Relaxed structures from a DFT study of these cases:
- an O vacancy with added NH near the interface of amorphous ZrO2 on amorphous Al2O3
- an O vacancy near the interface of amorphous ZrO2 on amorphous Al2O3

They can include metastable forms and reference structures, such as a clean host or a free molecule. Learned potentials proposed many of the starting structures, and made any amorphous part.

A periodic cell (Al52HNO157Zr40, charge +4), relaxed in r2SCAN:
251
Lattice="11 0 0 0 11 0 0 0 23.5601" pbc="T T T"
O 0.752 4.459 0.107
Zr 0.066 6.503 0.114
Al 3.321 7.093 0.066
Zr 1.156 9.425 0.329
Zr 4.639 2.213 0.399
O 2.37 0.11 0.541
O 9.653 3.065 0.497
O 3.759 5.365 0.537
O 7.139 7.23 0.476
Zr 8.153 1.811 0.797
Zr 4.526 9.954 1.008
O 10.114 8.181 1.086
Zr 8.11 8.849 1.117
O 1.659 7.533 1.22
O 4.433 7.712 1.402
O 7.507 4.927 1.496
O 8.606 10.942 1.45
O 0.883 1.858 1.62
Zr 5.418 5.707 1.827
O 6.341 9.762 1.767
O 4.429 1.031 1.981
O 5.055 3.631 1.983
Zr 0.072 3.71 2.141
O 10.34 5.76 2.083
O 0.797 9.79 2.339
O 7.079 1.704 2.64
Zr 2.092 0.512 2.711
O 3.395 9.832 2.692
Zr 10.903 7.868 3.005
O 1.673 4.135 3.136
O 8.547 9.002 3.196
Zr 8.403 5.3 3.256
O 6.822 6.694 3.297
Zr 3.235 7.872 3.264
Zr 7.481 10.82 3.348
O 4.152 6.052 3.422
O 9.534 3.498 3.528
Zr 5.204 2.359 3.578
O 1.582 6.873 3.698
O 3.326 1.51 4.087
O 7.053 4.043 4.271
O 9.469 6.871 4.294
O 0.992 0.75 4.458
O 8.986 0.55 4.577
Zr 2.627 5.04 4.603
O 6.252 9.68 4.562
O 4.412 3.85 4.682
Zr 7.495 7.956 4.837
O 0.195 8.817 4.827
Zr 8.401 2.538 5.109
O 6.452 1.582 5.198
O 3.616 8.346 5.191
Zr 10.607 10.608 5.453
O 1.923 3.429 5.806
Zr 2.438 1.448 5.898
O 7.369 6.123 5.879
Zr 5.77 4.733 5.971
O 8.969 8.969 5.967
O 1.329 5.977 6.051
Zr 10.511 7.221 6.198
Zr 4.847 9.506 6.238
O 4.24 0.48 6.33
O 10.101 2.376 6.323
O 9.915 5.218 6.335
O 3.967 5.833 6.398
O 6.565 8.439 6.714
O 1.484 10.839 6.746
O 7.5 3.489 6.755
Zr 0.497 4.127 7.09
O 4.786 3.252 7.199
Zr 5.901 1.512 7.372
O 0.919 8.148 7.429
O 7.967 0.846 7.54
Zr 2.704 6.932 7.493
O 10.101 10.555 7.501
Zr 7.966 9.737 7.64
Zr 8.305 5.229 7.715
O 9.281 7.193 7.919
O 3.653 8.815 7.95
O 6.234 5.374 8.046
O 5.912 10.466 7.998
O 1.123 2.306 8.09
Zr 9.8 1.649 8.258
Zr 0.929 9.934 8.414
O 9.83 3.874 8.532
O 1.346 5.511 8.463
O 3.967 1.09 8.967
Zr 4.935 4.202 9.018
O 6.191 2.497 9.223
O 3.768 6.224 9.383
O 8.543 9.347 9.549
Zr 4.333 10.089 9.531
O 0.002 0.524 9.63
O 3.051 3.722 9.694
Zr 2.175 1.791 9.829
O 8.378 5.612 9.794
O 2.245 10.48 9.895
Zr 9.409 7.348 10.006
O 9.046 2.099 10.116
O 1.607 7.706 10.08
O 0.327 8.434 10.113
O 5.868 8.522 10.102
Zr 1.916 5.361 10.372
O 0.776 3.692 10.678
Zr 9.532 4.013 10.692
O 5.744 10.934 10.832
Zr 4.619 7.21 11.002
Zr 5.572 1.907 11.083
O 5.433 4.074 11.07
O 10.65 6.015 11.113
H 6.897 6.514 11.19
Zr 7.297 9.662 11.229
O 3.66 8.956 11.331
Zr 10.161 0.856 11.511
O 3.657 1.733 11.489
O 8.543 7.946 11.694
O 1.26 1.448 11.817
Zr 1.611 9.032 11.825
O 8.17 0.395 11.958
O 3.067 6.175 12.024
N 6.334 6.503 12.053
O 8.19 4.331 12.204
O 10.159 2.746 12.33
Al 6.462 4.675 12.338
O 10.938 10.092 12.328
Al 0.868 3.199 12.414
Al 2.728 1.289 12.948
O 6.418 2.198 12.926
Al 10.749 6.281 12.912
O 1.058 7.507 13.091
O 0.693 4.818 13.241
Al 7.581 7.371 13.182
O 6.944 9.129 13.185
O 2.114 10.479 13.414
Al 8.077 1.391 13.534
O 2.218 2.943 13.578
O 9.096 6.284 13.692
O 4.213 0.674 13.845
Al 2.727 6.625 13.772
O 9.785 0.75 13.87
O 6.59 4.623 14.104
O 3.525 8.233 14.116
Al 0.281 10.705 14.101
Al 8.376 4.556 14.17
Al 5.581 1.594 14.399
O 8.619 2.832 14.51
O 4.373 5.903 14.541
Al 3.585 10.043 14.462
O 6.98 0.521 14.713
Al 6.841 9.755 14.844
Al 1.522 4.107 14.866
O 6.763 7.308 14.911
O 0.846 1.21 15.072
Al 10.201 2.132 15.112
Al 4.902 7.565 15.149
O 1.98 5.846 15.249
Al 5.341 4.652 15.312
O 5.171 9.507 15.445
O 10.805 9.647 15.414
O 10.82 3.844 15.501
O 5.15 2.858 15.566
O 8.21 9.187 15.808
O 8.421 5.216 15.98
O 3.025 10.776 15.979
Al 8.189 7.325 16.095
Al 2.171 1.334 16.229
O 2.364 3.189 16.189
O 9.973 7.085 16.377
O 9.629 1.208 16.512
Al 9.312 10.409 16.545
Al 10.226 5.208 16.6
Al 0.052 8.455 16.693
O 4.318 7.34 16.818
Al 2.283 6.274 16.983
O 5.821 4.903 17.059
Al 4.354 10.288 17.171
Al 5.472 2.432 17.317
O 1.629 7.926 17.34
O 5.227 0.763 17.41
O 7.22 2.844 17.519
Al 7.6 4.639 17.471
O 0.711 5.522 17.531
Al 8.471 1.633 17.74
O 7.361 7.162 17.683
O 10.316 9.669 17.825
O 7.983 10.955 17.788
O 2.476 1.535 17.943
Al 2.53 3.398 17.965
Al 5.612 7.615 17.981
O 9.578 4.372 18.118
O 3.179 5.188 18.071
O 5.561 9.343 18.194
O 2.998 10.058 18.406
O 4.372 3.165 18.586
Al 4.879 4.984 18.636
Al 2.136 8.641 18.884
Al 6.932 10.177 18.928
O 1.148 3.556 19.11
Al 0.126 5.085 19.232
O 7.644 5.096 19.221
O 9.114 2.029 19.304
O 5.327 6.578 19.353
Al 8.037 6.954 19.45
Al 10.676 10.363 19.414
Al 2.665 0.494 19.454
O 9.776 6.784 19.641
O 0.834 0.635 19.694
O 7.715 8.804 19.733
Al 8.824 3.79 19.773
O 0.686 8.984 19.838
O 3.074 7.903 20.146
O 1.147 6.238 20.161
O 6.704 0.402 20.256
Al 0.941 2.309 20.365
O 5.376 4.412 20.415
O 2.713 2 20.456
Al 3.983 3.186 20.55
Al 0.024 7.543 20.598
O 9.443 10.767 20.576
Al 8.258 1.254 20.718
O 10.278 4.186 20.717
O 3.732 10.627 20.752
Al 2.717 6.293 20.986
O 7.841 3.026 21.056
Al 5.722 6.059 21.171
O 7.299 6.904 21.186
O 3.014 4.511 21.307
Al 5.29 0.264 21.42
Al 7.271 8.65 21.449
Al 3.982 8.839 21.378
O 5.062 2.195 21.564
O 5.675 9.342 21.653
Al 6.372 3.437 21.833
O 4.339 6.933 21.925
O 0.431 2.362 22.075
O 0.073 8.053 22.296
Al 9.523 10.606 22.331
O 8.454 0.987 22.492
Al 10.358 3.812 22.535
O 6.347 5.045 22.592
O 1.977 6.318 22.637
O 8.41 9.269 22.643
O 9.433 5.464 22.892
O 3.146 8.888 23.033
Al 2.507 4.507 23.084
O 0.074 10.926 23.057
O 5.127 0.322 23.197
Al 1.281 1.477 23.443
O 2.766 2.733 23.396
Al 7.761 5.7 23.427
O 6.576 2.676 23.487

A periodic cell (Al52HNO157Zr40, charge +1, net moment 1 μB), relaxed in r2SCAN:
251
Lattice="11 0 0 0 11 0 0 0 23.5601" pbc="T T T"
O 0.715 4.511 0.106
Zr 0.02 6.539 0.181
Zr 1.12 9.475 0.309
Zr 4.613 2.244 0.429
O 2.321 0.148 0.498
O 9.606 3.087 0.504
O 3.842 5.363 0.493
O 6.964 7.179 0.533
Zr 8.102 1.801 0.793
O 9.885 8.165 1.007
Zr 7.931 8.86 1.03
Zr 4.415 9.998 1.022
O 4.318 7.737 1.427
O 8.502 10.918 1.389
O 1.375 7.631 1.453
O 0.842 1.921 1.623
O 7.45 4.933 1.579
O 6.221 9.769 1.775
Zr 5.396 5.741 1.905
O 4.315 1.032 1.993
O 4.996 3.638 2.031
Zr 10.987 3.775 2.148
O 10.197 5.753 2.089
O 0.581 9.949 2.252
O 6.948 1.634 2.577
O 3.181 9.816 2.644
Zr 2.013 0.591 2.747
Zr 10.637 8.15 2.929
O 1.644 4.287 3.013
O 8.475 8.963 3.099
Zr 2.959 7.862 3.219
Zr 8.338 5.328 3.367
O 3.942 6.091 3.369
O 6.686 6.669 3.376
Zr 7.393 10.78 3.359
Zr 5.165 2.342 3.605
O 9.515 3.557 3.601
O 1.206 7.014 3.955
O 3.26 1.589 4.104
O 6.974 3.939 4.229
O 8.989 0.654 4.304
O 9.438 6.968 4.326
O 0.95 0.743 4.471
O 6.123 9.607 4.495
Zr 2.685 4.889 4.569
O 4.425 3.871 4.729
O 0.005 9.038 4.816
Zr 7.5 7.944 4.879
Zr 8.339 2.493 5.047
O 3.447 8.378 5.087
O 6.439 1.497 5.171
O 1.745 3.363 5.626
Zr 10.401 10.798 5.557
O 7.564 5.987 5.746
Zr 0.127 7.145 5.78
O 8.62 9.444 5.786
Zr 2.336 1.397 5.971
Zr 5.848 4.745 6.003
O 1.701 5.855 6.137
Zr 4.782 9.412 6.139
O 4.168 0.38 6.256
O 10.059 2.006 6.311
O 10.218 5.385 6.408
O 4.228 5.924 6.479
O 6.471 8.274 6.645
O 7.75 3.493 6.724
O 1.326 10.837 6.773
O 4.883 3.223 7.176
Zr 0.705 4.128 7.221
Zr 5.777 1.355 7.394
O 1.019 8.031 7.401
Zr 8.468 5.304 7.547
O 7.813 0.741 7.57
O 9.968 10.449 7.62
Zr 2.896 6.855 7.693
Zr 7.853 9.535 7.671
O 1.564 2.348 7.921
O 3.701 8.735 7.948
O 5.837 10.31 7.943
O 6.423 5.267 8.034
O 8.954 7.443 7.993
Zr 9.529 1.592 8.25
Zr 0.787 9.839 8.436
O 9.958 3.838 8.479
O 1.544 5.427 8.541
O 3.946 0.975 8.828
Zr 5.053 4.137 9.019
O 6.159 2.338 9.207
O 4.073 6.023 9.397
O 0.027 0.756 9.527
Zr 4.308 10.053 9.508
O 8.392 5.536 9.727
O 8.485 9.517 9.665
Zr 2.236 1.744 9.777
O 3.195 3.632 9.807
O 2.199 10.419 9.831
H 7.484 5.719 9.998
Zr 9.487 7.569 9.979
O 8.917 2.154 10.121
O 5.837 8.454 10.129
O 0.087 8.749 10.078
O 2.277 7.408 10.28
Zr 2.104 5.327 10.504
O 0.806 3.697 10.658
Zr 9.626 3.974 10.696
O 5.794 10.92 10.703
O 5.683 4.009 11.028
Zr 4.462 7.278 11.027
Zr 5.679 1.861 11.135
O 10.618 6.068 11.065
Zr 7.251 9.633 11.26
O 3.739 1.599 11.433
O 3.701 9.13 11.44
Zr 10.174 0.782 11.46
O 8.358 7.8 11.597
Zr 1.598 8.959 11.595
O 1.303 1.408 11.765
O 8.172 0.405 11.97
O 8.28 4.424 12.204
O 3.26 5.91 12.188
N 6.151 6.567 12.249
O 10.187 2.671 12.269
Al 6.54 4.738 12.339
O 10.943 10.08 12.328
Al 0.903 3.133 12.375
Al 2.771 1.214 12.899
Al 10.789 6.269 12.857
O 6.472 2.179 12.982
O 1.154 7.442 13.003
O 0.683 4.762 13.186
Al 7.581 7.364 13.209
O 7.08 9.144 13.255
O 2.13 10.465 13.406
O 2.25 2.894 13.539
Al 8.125 1.371 13.555
O 9.144 6.331 13.705
O 4.279 0.638 13.808
Al 2.787 6.59 13.798
O 9.817 0.733 13.885
O 6.643 4.615 14.104
O 3.57 8.197 14.139
Al 0.33 10.68 14.079
Al 8.436 4.574 14.19
Al 5.62 1.558 14.428
Al 3.603 10.02 14.434
O 8.678 2.839 14.486
O 4.418 5.875 14.634
O 7.031 0.513 14.764
Al 1.542 4.083 14.835
Al 6.881 9.746 14.9
O 6.794 7.314 14.954
O 0.871 1.204 15.071
Al 10.244 2.126 15.109
O 1.976 5.825 15.238
Al 4.931 7.547 15.181
Al 5.403 4.621 15.339
O 5.199 9.501 15.449
O 10.832 9.647 15.417
O 10.849 3.846 15.493
O 5.207 2.817 15.605
O 8.237 9.193 15.882
O 8.445 5.217 15.988
O 3.088 10.814 15.953
Al 8.217 7.328 16.12
Al 2.194 1.342 16.224
O 2.395 3.192 16.166
O 9.987 7.089 16.402
O 9.676 1.236 16.528
Al 10.254 5.196 16.622
Al 9.344 10.436 16.567
Al 0.063 8.459 16.701
O 4.308 7.342 16.836
Al 2.278 6.259 16.984
O 5.851 4.904 17.078
Al 4.339 10.306 17.191
O 1.637 7.925 17.342
Al 5.508 2.395 17.368
O 5.32 0.715 17.518
Al 7.639 4.683 17.526
O 7.249 2.864 17.562
O 0.724 5.522 17.55
O 7.357 7.141 17.684
O 8.029 0.008 17.806
Al 8.531 1.683 17.758
O 10.353 9.692 17.835
O 2.459 1.544 17.934
Al 2.513 3.387 17.96
Al 5.607 7.605 17.986
O 9.576 4.385 18.121
O 3.179 5.173 18.075
O 5.524 9.325 18.188
O 2.966 10.076 18.398
O 4.379 3.152 18.585
Al 4.88 4.968 18.634
Al 2.124 8.662 18.88
Al 6.856 10.27 18.853
O 1.139 3.553 19.131
Al 0.133 5.062 19.227
O 9.151 2.058 19.336
O 7.607 5.129 19.276
O 5.295 6.574 19.348
Al 2.648 0.515 19.445
Al 8.021 6.979 19.447
Al 10.671 10.371 19.438
O 0.825 0.634 19.737
O 9.748 6.868 19.657
O 7.655 8.873 19.651
Al 8.797 3.837 19.782
O 0.681 8.99 19.862
O 1.103 6.228 20.229
O 3.035 7.914 20.168
O 6.672 0.43 20.263
Al 0.942 2.311 20.374
O 5.31 4.419 20.433
O 2.7 2.006 20.477
Al 3.931 3.214 20.582
Al 0.002 7.562 20.625
O 9.42 10.77 20.587
Al 8.243 1.268 20.703
O 10.235 4.243 20.741
O 3.713 10.651 20.76
O 7.801 3.022 21.034
Al 2.682 6.312 21.018
Al 5.758 6.063 21.118
O 7.27 6.992 21.153
Al 7.22 8.729 21.347
Al 3.949 8.909 21.344
Al 5.25 0.301 21.437
O 2.953 4.538 21.356
O 5.022 2.22 21.595
O 5.637 9.381 21.67
Al 6.346 3.449 21.82
O 4.373 6.943 21.889
O 0.406 2.402 22.085
O 0.083 8.082 22.333
Al 9.467 10.616 22.34
O 8.415 1.01 22.483
Al 10.322 3.854 22.54
O 6.407 5.061 22.531
O 8.331 9.286 22.594
O 2.014 6.402 22.743
O 9.389 5.505 22.937
O 3.135 8.889 23.035
Al 2.49 4.549 23.127
O 0.019 10.948 23.055
O 5.098 0.352 23.225
O 2.74 2.777 23.436
Al 1.253 1.532 23.451
O 6.545 2.717 23.497
Al 7.723 5.685 23.51
Al 3.521 7.085 23.507

A periodic cell (Al52HNO157Zr40, charge +2), relaxed in r2SCAN:
251
Lattice="11 0 0 0 11 0 0 0 23.5601" pbc="T T T"
O 0.705 4.492 0.138
Al 3.278 7.121 0.079
Zr 0.021 6.54 0.16
Zr 4.613 2.24 0.422
Zr 1.106 9.447 0.378
O 9.605 3.078 0.517
O 3.729 5.394 0.54
O 7.08 7.222 0.519
O 2.307 0.13 0.58
Zr 8.12 1.782 0.82
Zr 4.469 9.971 1.037
O 10.097 8.27 1.055
Zr 8.038 8.882 1.065
O 1.67 7.533 1.261
O 4.373 7.761 1.41
O 8.582 10.924 1.435
O 7.439 4.949 1.59
O 0.849 1.92 1.666
O 6.306 9.795 1.75
Zr 5.348 5.773 1.872
O 4.343 1.062 1.994
O 4.997 3.659 1.999
O 10.215 5.845 2.116
Zr 0.001 3.781 2.16
O 0.774 9.778 2.401
O 6.966 1.617 2.603
O 3.346 9.861 2.72
Zr 2.077 0.571 2.767
O 1.619 4.298 3.067
Zr 10.646 8.019 3.061
O 8.498 8.92 3.123
Zr 2.975 7.915 3.233
Zr 8.289 5.316 3.387
O 3.94 6.128 3.367
O 6.655 6.676 3.378
Zr 7.416 10.768 3.41
Zr 5.178 2.383 3.59
O 9.487 3.567 3.576
O 1.266 7.021 3.891
O 3.303 1.571 4.131
O 6.942 3.92 4.236
O 9.034 0.69 4.265
O 9.386 6.931 4.406
O 0.97 0.74 4.472
O 6.078 9.575 4.476
Zr 2.638 5.009 4.6
O 4.389 3.908 4.695
Zr 7.454 7.923 4.884
Zr 8.35 2.494 5.044
O 10.928 8.937 4.964
O 6.452 1.459 5.175
O 3.435 8.37 5.154
Zr 10.42 10.807 5.535
O 1.8 3.405 5.649
O 8.533 9.557 5.703
O 7.494 5.978 5.754
Zr 2.33 1.423 5.974
Zr 5.799 4.75 5.993
Zr 10.841 7.135 6.098
Zr 4.772 9.434 6.146
O 1.546 5.919 6.167
O 4.143 0.418 6.298
O 10.054 1.988 6.295
O 10.135 5.154 6.305
O 4.124 5.91 6.434
O 7.668 3.438 6.739
O 6.483 8.307 6.674
O 1.322 10.852 6.774
O 4.833 3.256 7.198
Zr 0.691 4.114 7.198
Zr 5.787 1.435 7.384
O 1.071 8.091 7.465
O 7.813 0.792 7.619
Zr 8.447 5.232 7.58
Zr 7.817 9.678 7.597
O 9.954 10.462 7.595
Zr 2.85 6.901 7.656
O 9.37 7.298 7.693
O 1.535 2.322 7.924
O 5.827 10.379 7.911
O 6.384 5.292 8.015
O 3.745 8.744 7.974
Zr 9.566 1.609 8.26
Zr 0.782 9.884 8.447
O 9.969 3.746 8.456
O 1.495 5.457 8.546
O 3.991 1.044 8.833
Zr 5.06 4.184 9.046
O 6.187 2.401 9.215
O 4.033 6.069 9.404
O 0.015 0.742 9.548
O 8.435 9.287 9.511
Zr 4.331 10.076 9.51
O 8.568 5.605 9.628
Zr 2.224 1.784 9.787
O 3.176 3.658 9.8
O 2.22 10.465 9.814
Zr 9.513 7.445 9.917
O 8.932 2.157 10.146
O 5.817 8.51 10.129
O 0.108 8.722 10.08
O 2.209 7.433 10.29
Zr 2.061 5.331 10.483
O 0.804 3.68 10.637
Zr 9.597 4.044 10.637
O 5.862 10.943 10.652
Zr 4.484 7.286 11.024
Zr 5.679 1.867 11.129
O 5.574 3.986 11.081
O 10.701 6.047 11.087
H 6.817 6.639 11.155
Zr 7.311 9.618 11.207
O 3.742 1.56 11.42
O 3.686 9.124 11.423
Zr 10.182 0.86 11.483
O 8.562 7.892 11.631
Zr 1.577 8.993 11.613
O 1.309 1.433 11.77
O 8.202 0.367 11.954
N 6.299 6.544 12.037
O 8.255 4.399 12.175
O 3.253 5.981 12.18
O 10.195 2.729 12.301
Al 6.52 4.737 12.314
O 10.95 10.114 12.314
Al 0.907 3.164 12.376
Al 2.773 1.22 12.899
Al 10.809 6.28 12.869
O 6.481 2.145 12.975
O 1.151 7.476 13.038
Al 7.625 7.36 13.149
O 0.747 4.793 13.194
O 7.025 9.12 13.188
O 2.13 10.469 13.399
Al 8.12 1.355 13.548
O 2.263 2.897 13.54
O 9.154 6.294 13.688
O 4.267 0.643 13.828
Al 2.755 6.622 13.802
O 9.82 0.742 13.875
O 6.632 4.629 14.078
O 3.579 8.204 14.136
Al 0.331 10.686 14.074
Al 8.424 4.558 14.155
Al 5.628 1.545 14.433
Al 3.599 10.019 14.432
O 8.659 2.83 14.49
O 4.405 5.88 14.632
O 7.037 0.483 14.746
Al 1.56 4.086 14.835
O 6.803 7.313 14.904
Al 6.882 9.714 14.852
O 0.871 1.206 15.073
Al 10.237 2.128 15.103
Al 4.941 7.554 15.172
Al 5.405 4.624 15.321
O 1.985 5.832 15.25
O 5.206 9.496 15.445
O 10.835 9.645 15.407
O 10.854 3.846 15.478
O 5.208 2.834 15.577
O 8.245 9.176 15.839
O 8.443 5.212 15.975
O 3.066 10.78 15.958
Al 8.216 7.314 16.1
Al 2.2 1.332 16.22
O 2.401 3.187 16.171
O 9.996 7.079 16.387
O 9.659 1.222 16.517
Al 9.338 10.421 16.548
Al 10.252 5.192 16.599
Al 0.069 8.456 16.691
O 4.335 7.348 16.835
Al 2.284 6.256 16.989
O 5.851 4.892 17.07
Al 4.367 10.294 17.168
Al 5.501 2.42 17.339
O 1.641 7.918 17.341
O 5.275 0.748 17.424
O 7.248 2.846 17.535
Al 7.638 4.649 17.493
O 0.726 5.506 17.537
O 7.367 7.15 17.68
Al 8.511 1.651 17.752
O 10.35 9.684 17.823
O 8.021 10.973 17.802
O 2.473 1.536 17.934
Al 2.532 3.386 17.962
Al 5.623 7.618 17.998
O 9.584 4.371 18.113
O 3.192 5.175 18.072
O 5.56 9.345 18.194
O 2.994 10.064 18.395
O 4.39 3.158 18.594
Al 4.896 4.978 18.643
Al 2.137 8.648 18.884
Al 6.919 10.212 18.906
O 1.15 3.548 19.125
Al 0.132 5.07 19.229
O 7.63 5.102 19.24
O 9.126 2.046 19.327
Al 2.66 0.504 19.444
O 5.317 6.58 19.36
Al 10.68 10.368 19.427
Al 8.024 6.952 19.456
O 9.76 6.81 19.65
O 0.836 0.634 19.724
O 7.694 8.825 19.703
Al 8.814 3.814 19.785
O 0.685 8.983 19.846
O 1.139 6.24 20.159
O 3.062 7.911 20.157
O 6.691 0.413 20.262
Al 0.948 2.308 20.387
O 5.348 4.427 20.442
O 2.714 2.004 20.464
Al 3.967 3.204 20.573
Al 0.015 7.543 20.606
O 9.438 10.778 20.58
Al 8.249 1.266 20.723
O 10.26 4.22 20.737
O 3.721 10.637 20.75
Al 2.699 6.302 21.004
O 7.828 3.033 21.063
Al 5.709 6.072 21.188
O 7.267 6.936 21.172
O 2.982 4.518 21.335
Al 5.267 0.279 21.435
Al 7.241 8.675 21.408
Al 3.954 8.861 21.389
O 5.051 2.208 21.579
O 5.652 9.359 21.665
Al 6.363 3.447 21.85
O 4.316 6.946 21.94
O 0.412 2.387 22.097
O 0.047 8.056 22.306
Al 9.501 10.612 22.333
O 8.427 0.99 22.497
Al 10.322 3.836 22.555
O 6.356 5.056 22.602
O 1.936 6.336 22.65
O 8.383 9.272 22.605
O 9.393 5.484 22.939
O 3.096 8.916 23.035
Al 2.469 4.532 23.109
O 0.036 10.944 23.086
O 5.073 0.337 23.213
O 2.734 2.757 23.423
Al 1.244 1.512 23.49
O 6.559 2.685 23.505
Al 7.729 5.681 23.522
